First-principles data

Task: estimate the GGA-PBEsol result for TaTiSb (space group I4/mmm).
Answer: volume 19.0 Å³/atom

Task: estimate the GGA-PBEsol result for CuAgF6 (space group R-3).
Answer: volume 13.4 Å³/atom

Q: What does r²SCAN give for Al8Rh (space group I4/mmm)?
A: The volume is 15.3 Å³/atom.

Task: estimate the r²SCAN result for SnPd6Mg5 (space group P2/m).
Answer: volume 16.1 Å³/atom